{"formula": "SnGeSSe", "sg": "#160", "case": "(11-20) surface plane, 4.0 Å thick layer", "xc": "PBE0@PBE", "calculated E_gap [eV]": 2.42}
{"formula": "w-BN", "sg": "#186", "case": "(10-10) surface plane, 4.4 Å thick layer", "xc": "GGA-PBEsol", "⟨d_NN⟩ [Å]": 1.417, "film thickness (nucleus to nucleus) [Å]": 3.914, "smallest interatomic separation [Å]": 1.417}
{"formula": "SnSiO4", "sg": "#65", "xc": "GGA-PBEsol", "ε_s": 12.8}
{"formula": "Pt2TiZrSi4", "sg": "#6", "xc": "rSCAN", "density of electronic states g(E) within roughly 0.4 eV on either side of the Fermi level [states/eV per atom]": 0.427}
{"formula": "InTe", "sg": "#160", "case": "sheet, 2L", "xc": "PBEsol+D3(BJ)", "harmonic average of the effective mass of holes over crystal directions [m_e]": 1.070}
{"formula": "MnP-type WP", "sg": "#62", "case": "(100) surface plane, 5.7 Å thick layer", "xc": "GGA-PBEsol", "surface energy per unit area [J m-2]": 2.49}
{"formula": "In4SeS3", "sg": "#6", "case": "N_S (site 1 of 3), 1-in-12 replacement", "xc": "PET-MAD-S 1.6 (machine-learned potential)", "remark": "doubtful: it relaxed to a cell whose proportions differ from the given one's by over 8%", "substitution energy E_sub [eV]": 2.47}
{"formula": "Ge6Si", "sg": "#12", "case": "neutral V_Ge (site 5 of 6), simulation box of 42 atoms", "xc": "PBE0", "max. atomic spin moment m_s [Bohr magnetons]": 0.129}
{"formula": "B1 NbC", "xc": "GGA-PBEsol", "density of electronic states g(E) within roughly 0.2 eV on either side of the Fermi level [states/eV per atom]": 0.371, "mean magnitude of the group velocity on the Fermi surface [10⁵ m/s]": 8.042}
{"formula": "Sn4Pb", "sg": "#119", "xc": "GGA-PBE", "remark": "doubtful", "density of electronic states g(E) within roughly 0.2 eV on either side of the Fermi level [states/eV per atom]": 0.127}
{"formula": "Mo2WNbS8", "sg": "#25", "case": "neutral Nb_Mo (site 1 of 2), simulation box of 24 atoms", "xc": "PBE+D3(BJ)", "average outward displacement of the defect's nearest neighbors [Å]": 0.030, "max. displacement of host atoms [Å]": 0.032}
{"formula": "AgSe", "sg": "#216", "case": "(110) surface plane, 6.2 Å thick layer", "xc": "CHGNet 0.3.0 (machine-learned potential)", "surface energy per unit area [J m-2]": 0.16}
{"formula": "WGeSi", "sg": "#12", "xc": "PET-OMAD-S (machine-learned potential)", "K_0 [GPa]": 199}
{"formula": "CuSe", "sg": "#194", "xc": "DFT-LDA", "density of electronic states g(E) within roughly 0.2 eV on either side of the Fermi level [states/eV per atom]": 0.637}
{"formula": "Zn3STe2", "sg": "Cm", "xc": "Stillinger-Weber (force field)", "K_0 [GPa]": 85}
{"formula": "TiHfGe2Si2", "sg": "#5", "case": "(100) surface plane, 6.5 Å thick layer", "xc": "GGA-PBEsol", "work function Φ [eV]": 4.20}